According to SG4, a neutral La vacancy (site 3 of 3) in La8GeSe7 (I4/mmm) (32-atom cell, from the pure elements) (remark: doubtful: it includes the strain energy of another functional's geometry) has a formation energy of 3.15 eV.
According to DFT-HSE06, a nitrogen substitutional on selenium in stannite copper cadmium germanium selenide (site fraction 1/16) has a calculated widest gap near the Fermi level of 0.901 eV and a calculated gap between filled and empty levels of 0.000 eV. In the lab, undoped Cu2CdGeSe4 (α, stannite type, I-42m) shows a band gap of 1.2 eV.
According to SevenNet-l3i5 (machine-learned potential), a neutral Fe vacancy (site 2 of 3) in Fe7Ir (I4/mmm) (32-atom cell, Ir-rich) has a formation energy of 1.23 eV.
At the rev-vdW-DF2 level, a neutral antimony-on-thallium antisite (site 1 of 2) in TlSbSe2 (P1) (32-atom supercell, referenced to the pure elements) (remark: doubtful: it includes the strain energy of another functional's geometry) shows a formation energy of 1.35 eV.
According to DFT (LDA), ordered TiCoCuGa0.5Al0.25In0.25 (I-42m) has a density of states within about 0.4 eV of the Fermi level of 0.793 states/eV per atom.
At the DFT-HSE06 level, a potassium substitutional on strontium (site 2 of 2) in BaSr2Cu (R3m) (site fraction 1/14) shows a substitution energy of 0.69 eV.
At the r2SCAN+D4 level, a sulfur substitutional on nitrogen (3-fold site) in SrN6 (Fddd) (site fraction 1/36) shows a net spin moment of the cell of 1 μB and a largest spin moment on one atom of 0.160 μB.
According to DFT (LDA), a neutral Si vacancy (site 2 of 2) in Sn3Ge9Si2 (P1) (28-atom cell) has a calculated gap between filled and empty levels of 0.000 eV.
At the DFT-PBEsol level, BaAuAl2Ge (I4mm) shows a density of states within about 0.4 eV of the Fermi level of 0.329 states/eV per atom.
At the DFT-PBEsol level, a neutral Sn-on-Pb antisite (site 3 of 6) in Pb6Sn2Se7Te (Pm) (32-atom cell, from the pure elements) shows a formation energy of 0.16 eV.
At the DFT-PBEsol level, Mg substituting for In in In2Ga2AlAs5 (I-4m2) (1 in 6) (remark: doubtful: it relaxed to a cell whose proportions differ from the given one's by over 8%) shows a substitution energy of 0.10 eV.
At the SevenNet-0 (machine-learned potential) level, a neutral Sc interstitial in YScO3 (R-3) (40-atom cell, from the pure elements) shows a formation energy of 2.48 eV.
At the WC level, the (1 1 0) surface of ordered Hf0.5Zr1.5Pd (P4mm) (film thickness 9.3 Å) (remark: doubtful: it includes the strain energy of another functional's geometry) shows a surface energy of 1.91 J/m2.
At the DFT-HSE06 level, a (111)-oriented slab of Ir3Rh (~9 Å thick, outermost Rh replaced by Zr) shows a work function of 4.77 eV.
According to AM05, ZnVAlO4 (Imma) has a density of states within about 0.4 eV of the Fermi level of 0.370 states/eV per atom, a spin polarisation near the Fermi level of 99.68 % and a largest spin moment on one atom of 1.821 μB.
At the DFT-HSE06 level, the (0 0 1) surface of MnIr4 (I4/m) (film thickness 3.8 Å) (remark: not the ground state; doubtful) shows a work function of 5.06 eV.
According to MGGAC, the (1 0 0) surface of Ti2VC3 (I4/mmm) (film thickness 6.0 Å) has a density of states within about 0.2 eV of the Fermi level of 0.523 states/eV per atom.
At the r2SCAN+SOC level, the (1 0 1) surface of Rh2In2Sn (P4/mbm) (film thickness 11.4 Å) shows a work function of 4.49 eV.
At the DFT-PBEsol level, Y3MnAl3Ge2 (P-62m) (remark: not the ground state) shows a lowest optical phonon at the zone centre (negative if imaginary) of 127.0 cm⁻¹.
At the rVV10 level, an isolated sheet of Ta2W3S8Se2 (Cm) (1L) shows a formation energy of -0.82 eV/atom.
According to MVS, a neutral vacant cadmium site (site 3 of 3) in CsLiCd3O4 (Cm) (27 atoms per supercell) has a net spin moment of the cell of 1.999 μB and a largest spin moment on one atom of 0.279 μB.
According to DFT-r2SCAN, SrAu3Sn3 (Pmmn) has a calculated band gap of 0.00 eV.
According to PBEsol+DMFT, the (1 1 0) surface of CoNi4 (I4/m) (film thickness 11.6 Å) has a largest lasting moment of a d shell in the paramagnet of 1.349 μB, a largest instantaneous moment of a d shell of 1.771 μB and a mass enhancement of the quasiparticles of 2.969.
According to revTPSS, Au substituting for Cu (site 2 of 2) in YbCu2 (P63/mmc) (12.5% Au) (remark: doubtful: the average over energy may be far from the value at the Fermi level itself, and can even change the other way) has a density of states within about 0.4 eV of the Fermi level of 0.478 states/eV per atom.
According to DFT-HSE06, a lead substitutional on germanium in Mg3Sc3CuGe2 (P31m) (site fraction 1/6) (remark: doubtful: it includes the strain energy of another functional's geometry) has a substitution energy of 1.06 eV.
According to DFT-r2SCAN, the (0 1 0) surface of WInO4 (Cmmm) (film thickness 14.1 Å) has a density of states within about 0.2 eV of the Fermi level of 0.479 states/eV per atom.
At the DFT-HSE06 level, a calcium substitutional on magnesium in MgCd3Zn2O6 (R3) (site fraction 1/4) shows a substitution energy of -0.63 eV.
According to LDA+U, plutonium tribromide (Cmcm) (remark: doubtful) has a density of states within about 0.4 eV of the Fermi level of 0.004 states/eV per atom.
At the r2SCAN+SOC level, an iodine substitutional on selenium in Ti5Se4 (I4/m) (site fraction 1/12) shows a density of states within about 0.4 eV of the Fermi level of 0.716 states/eV per atom.
According to r2SCAN+rVV10, a strontium substitutional on calcium in Ca2PdAl3 (P63/mmc) (site fraction 1/12) has a density of states within about 0.4 eV of the Fermi level of 0.384 states/eV per atom.
At the AM05 level, a (110)-oriented slab of LaIn (~14 Å thick, outermost In replaced by Cd) shows a density of states within about 0.2 eV of the Fermi level of 1.037 states/eV per atom.
At the PET-MAD-S 1.6 (machine-learned potential) level, ordered Sc2Te0.25S0.75 (I4mm) (remark: doubtful: the cell and its end members may not have kept one structure) shows an energy of mixing from Sc2S and Sc2Te in the P4/nmm structure of 68.80 meV/atom.